| crystal | symmetry | functional | K0 [GPa] |
|---|---|---|---|
| monoclinic In₂Al₃GaSe₆ | Cm | PET-OMAD-S+D3(BJ) (machine-learned potential) | 32 |
| tetragonal W₃Mo₂Si₁₀ | I4/mmm | GGA-PBEsol | 227 |
| cubic Cs₂PoAt₆ | Fm3̄m | GGA-PBEsol | 13 |
| Ba2MgAu | P4/mmm | GGA-PBEsol | 25 |
| hexagonal Pd₃Au₃Ag | P6₃/m | GGA-PBEsol | 176 |
| YTlGeBr6 | P312 | GGA-PBEsol | 16 |
| monoclinic Mg₃Zn₂SSe₄ | C2 | r²SCAN | 58 |
| monoclinic Ti₂Co₃Ir₂Pt | C2/m | SOGGA | 280 |
| IrCoGa2 | P4/mmm | GGA-PBEsol | 216 |
| rhombohedral La₈Sb₅S₃ | R3̄m | MACE-MPA-0 (machine-learned potential) | 57 |
| rhombohedral MgYSc₂Zn₄ | R3̄m | HSE | 66 |
| orthorhombic NbW₂Mo₄ | Fmmm | GGA-PBEsol | 277 |
| rhombohedral Al₂AsSb | R3̄m | r²SCAN | 77 |
| monoclinic Sr₄Mg₄GaSn₃ | Pm | PET-OMat-S (machine-learned potential) | 34 |
| monoclinic SnSi₅N₈ | Pm | MACE-MPA-0 (machine-learned potential) | 176 |
| wolframite-type GaNbO₄ | - | SevenNet-0 (machine-learned potential) | 177 |
| monoclinic Ni₄Au₂Cu₃ | C2/m | MACE-MPA-0 (machine-learned potential) | 151 |
| tetragonal La₅Ag₄Al | P4/mmm | PET-OMat-S (machine-learned potential) | 49 |
| orthorhombic V₃CrAl₅ | Imm2 | PET-OMat-S (machine-learned potential) | 120 |
| orthorhombic Ba₃SrO₄ | Amm2 | MACE-MPA-0 (machine-learned potential) | 50 |
| tetragonal Cd₃Zn₂Te₅ | I4̄m2 | bond-order (force field) | 44 |
| Sn4SO7 | R3 | SevenNet-0 (machine-learned potential) | 150 |
| Zr3Fe2CoGa3 | P-6 | MACE-MPA-0 (machine-learned potential) | 133 |
| Ta2MoCo9 | P-3m1 | GGA-PBEsol | 281 |